Calculated properties

silanol-terminated SiO2 (α-cristobalite, (101) face) with 4.9 single ≡Si–OH sites per nm², surface O atom (bonded to 2 Si, and to La of the adsorbate; 1.7 Å below the adsorbate-free surface's top heavy atom) beside the adsorbed product of the step La-O-H* + HfCl4 → La-O-HfCl3* + HCl (earlier: LaCp3 binds at O-H and loses Cp as CpH, then H2O replaces the grafted group's Cp with OH, releasing CpH (twice)), areal coverage of 0.61 per square nanometer | r²SCAN ΔSCF on r²SCAN+rVV10 geometries (remark: its lab check passed, but had no case like this; the product may have lower forms) | core-level O 1s binding energy (from the vacuum level of the adsorbate-free surface, calibrated to one measured line) 538.27 eV | core-level O 1s binding-energy shift (relative to the substrate's own line) 0.30 eV | initial-state part of the O 1s shift (relative to the substrate's own line) 0.46 eV | final-state (screening) part of the O 1s shift (relative to the substrate's own line) -0.16 eV